Mn3 Sn2 Ti3 (space group Pn$\bar{3}$m), double counting: fixed, bands: r2scan, kelvin: 600 / r2SCAN+DMFT at 600 K with a fixed double counting, paramagnetic / DMFT gap in the paramagnetic phase: 0.0 eV / DMFT local moment m$_{loc}$ on long timescales: 1.91 μB / DMFT instantaneous local magnetic moment: 2.68 μB